Calculated properties

PBEsol run on HfZr4C5 (C2/m) finished: DOS near E_F (about ±0.4 eV) = 0.160 states/eV per atom